DFT results

* the reaction Ir(acac)(CO)2* → Ir(acac)(CO)* + CO* on Ir(111) precovered with 5.6 NH per nm², 1.61 nm² cell, acac: acetylacetonate: rev-vdW-DF2 (remark: the layer has a lower arrangement that the search missed; the search may have missed a lower arrangement of the layer) length of the breaking Ir-C bond in the transition state 2.86 Å, transition-state imaginary-mode wavenumber with immobile slab atoms, sign dropped 59 1/cm, Bader charge on the adsorbate in the transition state (net) -0.47 e, ΔE_ZPE‡ for the forward reaction -0.02 eV